Computed values

decomposition of surface-bound Ru(CH2CHCHCH2)(CO)3 to surface-bound Ru(CH2CHCHCH)(CO)3 and H on Ru(0001) with 1.9 coadsorbed CH2CHCHCH2 per nm², 1.59 nm² cell
functional: harmonic transition-state theory on optB88-vdW//rev-vdW-DF2
remark: the same calculation in rev-vdW-DF2 missed its lab check on clean surfaces' barriers; a ligand is bound by another atom than usual; may be too fast, as any rise to the separated fragments isn't counted
log10 of the forward rate constant in s⁻¹ at 200 °C: 10.5
log10 of the forward rate constant in s⁻¹ at 300 °C: 11.0
log10 of the forward rate constant in s⁻¹ at 400 °C: 11.3

ferroelectric Pca2_1 HfO2(001) film sandwiched between Ti-terminated TiN(111) electrodes under short-circuit conditions, 8 cation planes thick, rock-salt TiN strained to fit the film, abrupt single-domain model, polarization counted from cubic fluorite, with 1/2 O removed for each outermost cation at its top interface, polarized toward the top interface
functional: PBEsol on r2SCAN+rVV10 geometries
remark: not checked against measurements; electrons in the film probably pin an interface's barrier
change in electron barrier height at the top interface relative to the stoichiometric interface: -0.75 eV